- scandium dodecaboride in Fm-3m, cubic, (110) face: r²SCAN WF 3.99 eV
- Ba4In6O13 in Iba2: Boltzmann equation in r2SCAN coherence fraction κC/(κP + κC) at 300 K from r2SCAN BTE calculations 38.51 %, average frequency-normalised phonon broadening at 300 K at the r2SCAN level 4.2 %
- Zn(OH)2·H2O in P1, triclinic, (001) face: PBEsol surface energy per unit area 0.34 J m-2
- Mg2Hf6CN7 in Fm-3m, cubic: r²SCAN minimum plasma frequency over polarization directions 5.76 eV, intermediate principal plasma energy normalized to the largest 1, integrated solar absorptance A_sol of an optically flat surface 42 %, visible light transmittance of a film 200 nm thick 1 %, plasmonic quality factor −ε1/ε2 at 555 nm 0.39, reflectance R at λ = 555 nm 33 %
- Ba2YBiO6 in R-3, rhombohedral: r²SCAN ΔEf -2.67 eV atom⁻¹
- ordered CsSn0.5Ge0.5Te2 in P21/c, monoclinic: r2SCAN+rVV10 calculated Eg 1.25 eV
- cesium dibromochloride in P63/mmc, hexagonal: the Bethe-Salpeter equation (on r2SCAN's bands) BSE-calculated electron–hole binding energy of the lowest-lying spin-singlet exciton 0.759 eV, singlet–triplet energy gap ΔEST 395.6 meV, polarization-maximized oscillator strength of the lowest bright excitonic transition 37.6 per nm³, total oscillator strength per unit volume of the lowest-energy bright exciton 12.53 per nm³, splitting between the lowest singlet and the first non-dark singlet 17 meV, E(first bright exciton) − E(S1) 17 meV
- NaSn2S4 in R-3m: Meep, on r2SCAN 193 nm extinction ratio as a wire-grid polarizer 25.3 dB, wire-grid transmittance T at λ = 193 nm 29 %
- WMoTe2S2 in Pmc21, (012) surface: r2SCAN+rVV10 (remark: may be polar) surface energy per unit area 0.95 J m-2
- Hg2GaCl5 in P2/c, monoclinic: r2SCAN+rVV10 volume per atom 27.0 Å³/atom
- LiGa2Al3O8 in P4332, cubic, temperature: 300: Boltzmann equation in r2SCAN direction-averaged lattice contribution to the thermal conductivity at 300 K from Boltzmann transport theory at the r2SCAN level 29.03 W/m·K, lattice thermal conductivity along the least conductive direction at 300 K (r2SCAN) 29.0 W/m·K, anisotropy factor κ_lat(max)/κ_lat(min) at T = 300 K from the BTE with the r2SCAN meta-GGA 1.00, r2SCAN BTE mode-averaged phonon linewidth normalized by frequency at 300 K 0.79 %, coherence fraction κC/(κP + κC) at 300 K from r2SCAN BTE calculations 3.17 %
- zircon-type scandium vanadate, gap: HSE06, wavelength: 193, period: 100, width: 30, height: 150: r2SCAN with the gap of HSE06, with independent particles n_film(193 nm) 2.53, film extinction coefficient at 193 nm 1.04
- Al2CTe in Pna21, orthorhombic: r2SCANh net spin moment 0.00 Bohr magnetons per atom
- Cs7Pb7O9(BO3) in R3, rhombohedral: r²SCAN theoretical density 5.94 g/cc, E_compound − E_competing phases 45 meV per atom, atomisation energy per atom 3.89 eV atom⁻¹
- L12 Cu3Al in Pm-3m, cubic, elements: metals: r²SCAN ΔE for the lowest-energy site swap of two unlike atoms 0.52 eV
- Sb2O(SeO3)2 in Imm2, orthorhombic: HSE06+D3 calculated direct band gap 4.83 eV, theoretical density 4.21 g/cc, E_compound − E_competing phases 125 meV per atom
- CsAuGe2Cl6 in Pa-3, cubic, (100) face: r²SCAN surface energy per unit area 0.07 J m-2
- B3As2P in I-4m2, tetragonal, temperature: 300: r²SCAN c-axis lattice thermal conductivity at 300 K from the Boltzmann transport equation with r2SCAN 209.64 W/m·K
- V2P3 in C2/m, monoclinic: HSE06 calculated Eg 0.00 eV
- KGeB6 in Cmce: r²SCAN net spin moment 0.00 Bohr magnetons per atom
- SrLa2Si2O8 in R-3m, rhombohedral: HSE06 calculated Eg 5.54 eV
- La2SiO5 in P21/c: PBEsol shear modulus G 44 GPa, elastic modulus 115 GPa
- KInO2 in R-3m, rhombohedral: HSE06 calculated Eg 3.73 eV
- Al2IrO6 in P42/mnm, tetragonal: r²SCAN maximum local moment m_max 0.34 μ_B, saturation magnetization 0.00 T, magnitude of the spin polarisation P at the Fermi energy 0.00 %, ferromagnetic stabilization energy relative to the lowest competing magnetic order -13 meV per magnetic atom